Computed values

## MoOCl adsorbate on the Si termination of hexagonal MoSi2(10-11)
r2SCAN+rVV10//rev-vdW-DF2 results
remark: the same calculation in rev-vdW-DF2 missed its lab check
chemisorption or physisorption energy (negative if bound): -5.34 eV
E_form using solid Mo and HCl, H2O and H2 gases as references: -2.07 eV

## a-InZnO (In:Zn = 1:2), O atom (bonded to 2 In and 2 Zn; 3.99 Å from the defect) at an O vacancy holding one H (charge +1; as H on metal; the missing O was bonded to 1 In and 3 Zn; nearest metals Zn at 1.6 Å, Zn at 2.3 Å, In at 2.3 Å, Zn at 2.9 Å and Zn at 3.6 Å)
r²SCAN results
remark: not checked against measurements; a learned potential made the glass; includes a lasting rearrangement of the glass; without the cell's charged background, about 0.2 eV higher per unit of positive charge; with the core hole its sign may differ
initial-state oxygen 1s core-electron binding energy minus its mean value in the film without defects: -0.06 eV
initial-state O 1s core-level binding energy shift relative to the same atom in the defect-free structure: 0.23 eV

## zinc blende Si0.5Ge0.5, P-H pair (P(Ge)–H(i)), chemically ordered alloy, most stable configuration at every charge state
HSE06 results
remark: not checked against measurements
Ω_rel at q = 0: -0.5 Å^3
formation energy sensitivity to equibiaxial tensile strain in the (001) plane for the defect with charge 0, ∂E_form/∂ε: 3 meV/%
lowest slope of formation energy vs. tensile strain among defect orientations, uniaxial stress along [110], charge 0: -15 meV/%
strain sensitivity of the defect formation energy under [110] uniaxial tensile stress, signed maximum over orientations (q = 0): 18 meV/%

## bromine transfer from adsorbed Al(CH3CH(CH2)CH3)Br to the Al/Sc-terminated Al3Sc(111) surface leaving adsorbed Al(CH3CH(CH2)CH3)
harmonic transition-state theory on optB88-vdW//rev-vdW-DF2 results
remark: the same calculation in rev-vdW-DF2 missed its lab check on barriers
decadic logarithm of the forward rate coefficient in s⁻¹ at 200 °C: 11.5
decadic logarithm of the forward rate coefficient in s⁻¹ at 300 °C: 11.7
decadic logarithm of the forward rate coefficient in s⁻¹ at 400 °C: 11.8
base-10 logarithm of the per-site reverse rate constant in s⁻¹ at 300 °C and unit coverages: 11.4

## CCHCHCHCHC(a) → CCHCHCCHC(a) + H(a) on the Rh(111) facet
r2SCAN+rVV10//rev-vdW-DF2 results
remark: the same calculation in rev-vdW-DF2 missed its lab check; the slab's lower magnetic state isn't used
reaction barrier measured from the adsorbed reactant: 0.96 eV

## C_Si defect in the topmost plane of the Si-terminated (011) surface of PtSi, c > a > b cell setting
r2SCAN+rVV10 on rescaled rev-vdW-DF2 geometries results
remark: the same calculation in rev-vdW-DF2 missed its lab check on pure metals; metastable, as the impurity lies lower away from the site
substitution energy of C for Si (C referenced to gas-phase CH4 minus 2 H2, Si to solid Si): 5.02 eV
energy change on moving the impurity to this site from an equivalent site 5.1 Å below the surface: -0.16 eV

## a-In–Ga–Zn–O with cation ratio In:Ga:Zn = 2:1:1, In atom (bonded to 5 O; 3.49 Å from the defect) at an O vacancy (charge +2; the missing O was bonded to 4 In; nearest metals In at 2.1 Å, In at 2.2 Å, In at 2.6 Å, In at 2.9 Å and In at 3.5 Å)
LAK on r2SCAN geometries results
remark: such values missed their lab check, which had only other elements; a learned potential made the glass
¹¹⁵In NMR quadrupolar coupling parameter C_Q: 216 MHz

## gaseous CH2BrI, name: bromoiodomethane
binary-encounter-Bethe (BEB) theory on Hartree-Fock orbitals with an ωB97M-V threshold results
remark: not checked against measurements
total cross section for ionization by electron impact at 10 eV: 0.0902 Å²
total cross section for ionization by electron impact at 12 eV: 1.03 Å²
total cross section for ionization by electron impact at 15 eV: 2.96 Å²
total cross section for ionization by electron impact at 20 eV: 5.87 Å²
total cross section for ionization by electron impact at 30 eV: 9.32 Å²
total cross section for ionization by electron impact at 50 eV: 11.6 Å²

## Co(0001) with 7.1 Cl per nm² on its terrace, etch step *CoCl + *Cl → CoCl2(g) (the Co is an adatom, and takes Cl from the terrace), 0.84 nm² cell
rev-vdW-DF2//r2SCAN+rVV10 results
remark: not checked against measurements
reaction energy to the adsorbed product in its lowest form found: -0.50 eV

## isolated neutral K–Sn diatomic system, lowest-energy electronic solution found
scalar-relativistic r2SCAN results
excitation energy from the lowest to the next electron configuration found at 1.1 Å: 0.91 eV
excitation energy from the lowest to the next electron configuration found at 1.4 Å: 0.98 eV
excitation energy from the lowest to the next electron configuration found at 1.5 Å: 0.92 eV
excitation energy from the lowest to the next electron configuration found at 1.6 Å: 0.86 eV
excitation energy from the lowest to the next electron configuration found at 1.8 Å: 0.69 eV
excitation energy from the lowest to the next electron configuration found at 2 Å: 0.33 eV

## monoclinic (P21/c) ZrO2 with La on 6.25% of the cation sites, Ga on 6.25% of the cation sites and compensating vacancies on 3.12% of the O sites, stress-free, one quasi-random Zr28La2Ga2O62 cell
LDA results
remark: not checked against measurements
calculated bandgap (counting any defect levels): 3.69 eV

## HfZrO4 in Pc, Mg on Hf's site next to N on O's site, polar orthorhombic phase, Hf and Zr in alternate (001) planes, charge -1, on the O site with 2 Hf at 2.04 to 2.14 Å and 1 Zr at 2.17 Å
r²SCAN results
remark: such values missed their lab check, which had only other elements
initial-state Zr 3d core-level shift ΔEB with respect to the perfect crystal for the atom at 2.7 Å from the defect centre: -0.31 eV
initial-state Hf 4f core-level shift ΔEB with respect to the perfect crystal for the atom at 2.9 Å from the defect centre: -0.32 eV
initial-state Zr 3d core-level shift ΔEB with respect to the perfect crystal for the atom at 3.2 Å from the defect centre: -0.32 eV
initial-state Zr 3d core-level shift ΔEB with respect to the perfect crystal for the atom at 4.2 Å from the defect centre: -0.24 eV